{"formula": "bond-breaking step N2H4* → NH2NH* + hydrogen adatom on iridium (111) with a preadsorbed CO density of 7.8 nm⁻²", "case": "slab cell with a surface area of 1.03 nm²", "xc": "harmonic transition-state theory on RPBE//rev-vdW-DF2", "remark": "the layer rearranges into a higher form than its reference, and a lower one may exist; any barrier to entering the layer is left out", "log10 of the reaction probability per collision from the gas (300 °C, if the layer doesn't block it)": -11.2}
{"formula": "diamond cubic Si", "sg": "Fd3̄m, No. 227", "case": "Ga-Al pair (Ga_Si–Al_Si), total magnetic moment 0 μB for q = 0 and 1 μB for q = -1", "xc": "r2SCAN", "remark": "such values missed their lab check", "emission width at 0 K (electron capture at charge 0) [eV]": 0.17, "emission width at 0 K (hole capture at charge -1) [eV]": 0.10}
{"formula": "intermediate in the aqueous cleavage of the Si-O bond of Si(OH)3-OGe(OH)3 (a cluster model of SiGe's oxide) by HO2⁻ (keeping its O-O bond)", "case": "3 further explicit waters, etchant at 1 mol/L, associative path; at this point: adduct", "xc": "ωB97M-V/SMD//B3LYP-D4", "Si-O Wiberg bond order (bond to the leaving group)": 0.65, "intrinsic atomic orbital charge on the central Si [e]": 1.86, "intrinsic atomic orbital charge on the leaving O [e]": -0.98}
{"formula": "wet etching of the Si-O bond of SiF₃-OAl(OH)₃⁻ by OH⁻ (cluster model of a silicate of Al)", "case": "associative pathway, 3 additional explicit waters, etchant concentration 1 mol/L", "xc": "LC-ωPBE-D3(BJ)/SMD//B3LYP-D4", "remark": "this method missed its lab check; continuum solvation is poor at so high a charge; includes the metal's uptake of water; the metal may hold too few waters; forms with a further bridge, which can be much lower, were left out", "Gibbs energy of the reactant complex relative to the separated reactants (25 °C) [kJ/mol]": 25.0, "Gibbs energy of the first intermediate relative to the separated reactants (adduct, 25 °C) [kJ/mol]": 42.6, "Gibbs energy of the second intermediate relative to the separated reactants (adduct, 25 °C) [kJ/mol]": -37.3, "Gibbs energy of the third transition state relative to the separated reactants (2 H transfers, 25 °C) [kJ/mol]": 22.9, "Gibbs energy of the third intermediate relative to the separated reactants (adduct, 25 °C) [kJ/mol]": 7.9, "Gibbs energy of the fourth transition state relative to the separated reactants (Si-O forms, 25 °C) [kJ/mol]": 33.2}